Calculated properties

Crystal; Symmetry; System; Theory; Remark; Defect formation enthalpy ΔHf [eV]
hexagonal ZrNbAlC; P-6m2; neutral interstitial H atom (H_i), relative to the pure elements, supercell of 32 atoms; PET-OMAD-S (machine-learned potential); -; -0.44
rhombohedral V2Mn3CoSi2; R3m; neutral vanadium-on-Co antisite, relative to the pure elements, supercell of 32 atoms; PET-OMat-S (machine-learned potential); -; 0.79
tetragonal TaV2Fe3; P4/mmm; neutral Fe vacancy (Vac_Fe) (4-fold site), relative to the pure elements, supercell of 24 atoms; DFT-PBEsol; doubtful: the cells may be in different spin or electronic states, so their differences needn't come from the stated change; 1.99
rhombohedral La2ScAlO6; R3; neutral native Al interstitial (Al_i), relative to the pure elements, supercell of 30 atoms; vdW-DF-C09; doubtful: it includes the strain energy of another functional's geometry; 2.15
monoclinic ordered Sc0.625In0.375N; P2/m; neutral Sc vacancy (VSc) (site 2 of 4), relative to the pure elements, supercell of 32 atoms; DFT-PBEsol; -; 9.19
orthorhombic Sr3GeSe4; Pmn2_1; neutral Sr vacancy (VSr) (site 2 of 2), relative to the pure elements, supercell of 32 atoms; DFT-r2SCAN; -; 5.91
orthorhombic YHfNi2Al4; Amm2; neutral Y vacancy (VY), relative to the pure elements, supercell of 32 atoms; DFT-PBEsol; -; 3.42
B2 W0.5Mo0.5; -; neutral W vacancy (VW), 32-atom host supercell, Mo-rich regime; r2SCAN+SOC; -; 3.37